Computed values

* gaseous TeO2, name: tellurium dioxide: binary-encounter-Bethe (BEB) theory on Hartree-Fock orbitals with an ωB97M-V threshold (remark: not checked against measurements) electron collisional ionisation rate coefficient in a Maxwellian plasma with kT_e = 2 eV 9.1e-17 m³/s, electron collisional ionisation rate coefficient in a Maxwellian plasma with kT_e = 3 eV 9.2e-16 m³/s
* gaseous AlCl2Br, name: bromodichloroaluminium: binary-encounter-Bethe (BEB) theory on G0W0 levels//ωB97X-D3(BJ) (remark: not checked against measurements) electron collisional ionisation rate coefficient in a Maxwellian plasma with kT_e = 2 eV 2.3e-16 m³/s, electron collisional ionisation rate coefficient in a Maxwellian plasma with kT_e = 3 eV 2.4e-15 m³/s, electron collisional ionisation rate coefficient in a Maxwellian plasma with kT_e = 5 eV 1.8e-14 m³/s, electron collisional ionisation rate coefficient in a Maxwellian plasma with kT_e = 10 eV 9.6e-14 m³/s
* gaseous InMe, name: methylindium: binary-encounter-Bethe (BEB) theory on G0W0 levels//ωB97X-D3(BJ) (remark: not checked against measurements) electron collisional ionisation rate coefficient in a Maxwellian plasma with kT_e = 2 eV 7.8e-16 m³/s, electron collisional ionisation rate coefficient in a Maxwellian plasma with kT_e = 3 eV 4e-15 m³/s, electron collisional ionisation rate coefficient in a Maxwellian plasma with kT_e = 5 eV 1.8e-14 m³/s, electron collisional ionisation rate coefficient in a Maxwellian plasma with kT_e = 10 eV 7.3e-14 m³/s
* gaseous AlCl(NH2)2, name: diamidochloroaluminium: binary-encounter-Bethe (BEB) theory on G0W0 levels//ωB97X-D3(BJ) (remark: not checked against measurements) electron collisional ionisation rate coefficient in a Maxwellian plasma with kT_e = 2 eV 2.8e-16 m³/s, electron collisional ionisation rate coefficient in a Maxwellian plasma with kT_e = 3 eV 2.4e-15 m³/s, electron collisional ionisation rate coefficient in a Maxwellian plasma with kT_e = 5 eV 1.6e-14 m³/s, electron collisional ionisation rate coefficient in a Maxwellian plasma with kT_e = 10 eV 8.4e-14 m³/s
* gaseous CrBr3, name: chromium tribromide: binary-encounter-Bethe (BEB) theory on G0W0 levels//ωB97X-D3(BJ) (remark: not checked against measurements) electron collisional ionisation rate coefficient in a Maxwellian plasma with kT_e = 2 eV 4.5e-16 m³/s, electron collisional ionisation rate coefficient in a Maxwellian plasma with kT_e = 3 eV 3.9e-15 m³/s, electron collisional ionisation rate coefficient in a Maxwellian plasma with kT_e = 5 eV 2.5e-14 m³/s, electron collisional ionisation rate coefficient in a Maxwellian plasma with kT_e = 10 eV 1.2e-13 m³/s
* gaseous MoO2(OMe), name: methoxodioxomolybdenum: binary-encounter-Bethe (BEB) theory on G0W0 levels//ωB97X-D3(BJ) (remark: not checked against measurements) electron collisional ionisation rate coefficient in a Maxwellian plasma with kT_e = 2 eV 2.3e-16 m³/s, electron collisional ionisation rate coefficient in a Maxwellian plasma with kT_e = 3 eV 2e-15 m³/s, electron collisional ionisation rate coefficient in a Maxwellian plasma with kT_e = 5 eV 1.4e-14 m³/s, electron collisional ionisation rate coefficient in a Maxwellian plasma with kT_e = 10 eV 7.7e-14 m³/s
* gaseous Mn(MeCp)(CO), name: carbonyl(methylcyclopentadienyl)manganese: binary-encounter-Bethe (BEB) theory on G0W0 levels//ωB97X-D3(BJ) (remark: not checked against measurements) electron collisional ionisation rate coefficient in a Maxwellian plasma with kT_e = 2 eV 1.1e-15 m³/s, electron collisional ionisation rate coefficient in a Maxwellian plasma with kT_e = 3 eV 6.4e-15 m³/s, electron collisional ionisation rate coefficient in a Maxwellian plasma with kT_e = 5 eV 3.3e-14 m³/s, electron collisional ionisation rate coefficient in a Maxwellian plasma with kT_e = 10 eV 1.6e-13 m³/s
* gaseous AcOtBu, name: tert-butyl acetate: binary-encounter-Bethe (BEB) theory on G0W0 levels//ωB97X-D3(BJ) (remark: not checked against measurements) electron collisional ionisation rate coefficient in a Maxwellian plasma with kT_e = 2 eV 2.3e-16 m³/s, electron collisional ionisation rate coefficient in a Maxwellian plasma with kT_e = 3 eV 2.4e-15 m³/s, electron collisional ionisation rate coefficient in a Maxwellian plasma with kT_e = 5 eV 1.9e-14 m³/s, electron collisional ionisation rate coefficient in a Maxwellian plasma with kT_e = 10 eV 1.2e-13 m³/s
* gaseous SiHMe2Cl, name: chlorodimethylsilane: binary-encounter-Bethe (BEB) theory on Hartree-Fock orbitals with an ωB97M-V threshold (remark: not checked against measurements) electron collisional ionisation rate coefficient in a Maxwellian plasma with kT_e = 2 eV 1.8e-16 m³/s, electron collisional ionisation rate coefficient in a Maxwellian plasma with kT_e = 3 eV 1.8e-15 m³/s
* gaseous ZnCl(OiPr), name: chloro(isopropoxo)zinc: binary-encounter-Bethe (BEB) theory on G0W0 levels//ωB97X-D3(BJ) (remark: not checked against measurements) electron collisional ionisation rate coefficient in a Maxwellian plasma with kT_e = 2 eV 2.7e-16 m³/s, electron collisional ionisation rate coefficient in a Maxwellian plasma with kT_e = 3 eV 2.5e-15 m³/s, electron collisional ionisation rate coefficient in a Maxwellian plasma with kT_e = 5 eV 1.8e-14 m³/s, electron collisional ionisation rate coefficient in a Maxwellian plasma with kT_e = 10 eV 1e-13 m³/s
* gaseous AsH(OiPr)2, name: diisopropoxyarsine: binary-encounter-Bethe (BEB) theory on G0W0 levels//ωB97X-D3(BJ) (remark: not checked against measurements) electron collisional ionisation rate coefficient in a Maxwellian plasma with kT_e = 2 eV 4.7e-16 m³/s, electron collisional ionisation rate coefficient in a Maxwellian plasma with kT_e = 3 eV 4.2e-15 m³/s, electron collisional ionisation rate coefficient in a Maxwellian plasma with kT_e = 5 eV 3e-14 m³/s, electron collisional ionisation rate coefficient in a Maxwellian plasma with kT_e = 10 eV 1.7e-13 m³/s
* gaseous TeMe(SH), name: methyl(sulfanyl)tellurium: binary-encounter-Bethe (BEB) theory on G0W0 levels//ωB97X-D3(BJ) (remark: not checked against measurements) electron collisional ionisation rate coefficient in a Maxwellian plasma with kT_e = 2 eV 9.1e-16 m³/s, electron collisional ionisation rate coefficient in a Maxwellian plasma with kT_e = 3 eV 5.6e-15 m³/s, electron collisional ionisation rate coefficient in a Maxwellian plasma with kT_e = 5 eV 2.8e-14 m³/s, electron collisional ionisation rate coefficient in a Maxwellian plasma with kT_e = 10 eV 1.2e-13 m³/s
* gaseous WH2, name: tungsten dihydride: binary-encounter-Bethe (BEB) theory on G0W0 levels//ωB97X-D3(BJ) (remark: not checked against measurements) electron collisional ionisation rate coefficient in a Maxwellian plasma with kT_e = 2 eV 7.1e-16 m³/s, electron collisional ionisation rate coefficient in a Maxwellian plasma with kT_e = 3 eV 4.2e-15 m³/s, electron collisional ionisation rate coefficient in a Maxwellian plasma with kT_e = 5 eV 2e-14 m³/s, electron collisional ionisation rate coefficient in a Maxwellian plasma with kT_e = 10 eV 7.9e-14 m³/s
* gaseous PtCl4, name: platinum tetrachloride: binary-encounter-Bethe (BEB) theory on G0W0 levels//ωB97X-D3(BJ) (remark: not checked against measurements) electron collisional ionisation rate coefficient in a Maxwellian plasma with kT_e = 2 eV 3.7e-16 m³/s, electron collisional ionisation rate coefficient in a Maxwellian plasma with kT_e = 3 eV 3.6e-15 m³/s, electron collisional ionisation rate coefficient in a Maxwellian plasma with kT_e = 5 eV 2.6e-14 m³/s, electron collisional ionisation rate coefficient in a Maxwellian plasma with kT_e = 10 eV 1.4e-13 m³/s
* gaseous Co(OAc)3, name: tris(acetato)cobalt: binary-encounter-Bethe (BEB) theory on Hartree-Fock orbitals with an ωB97M-V threshold (remark: not checked against measurements; its ionization threshold is unsure) electron collisional ionisation rate coefficient in a Maxwellian plasma with kT_e = 2 eV 1.6e-16 m³/s, electron collisional ionisation rate coefficient in a Maxwellian plasma with kT_e = 3 eV 1.8e-15 m³/s, electron collisional ionisation rate coefficient in a Maxwellian plasma with kT_e = 5 eV 1.6e-14 m³/s, electron collisional ionisation rate coefficient in a Maxwellian plasma with kT_e = 10 eV 1.1e-13 m³/s
* gaseous SbCl2(NMe2), name: dichloro(dimethylamido)antimony: binary-encounter-Bethe (BEB) theory on G0W0 levels//ωB97X-D3(BJ) (remark: not checked against measurements) electron collisional ionisation rate coefficient in a Maxwellian plasma with kT_e = 2 eV 5.3e-16 m³/s, electron collisional ionisation rate coefficient in a Maxwellian plasma with kT_e = 3 eV 4.4e-15 m³/s, electron collisional ionisation rate coefficient in a Maxwellian plasma with kT_e = 5 eV 2.8e-14 m³/s, electron collisional ionisation rate coefficient in a Maxwellian plasma with kT_e = 10 eV 1.4e-13 m³/s